1. NbW3Se8 in P-6m2, hexagonal: LDA (remark: doubtful: it includes the strain energy of another functional's geometry) enthalpy of formation -0.65 eV atom⁻¹
2. TiVW2 in P2/m, monoclinic: PET-OMat-S (machine-learned potential) enthalpy of formation -0.03 eV atom⁻¹
3. Pb2HfTiO6 in R3m: rSCAN (remark: doubtful: it includes the strain energy of another functional's geometry) enthalpy of formation -2.74 eV atom⁻¹
4. Al4AsPS3 in P-6m2, hexagonal: GGA-PBE enthalpy of formation -0.44 eV atom⁻¹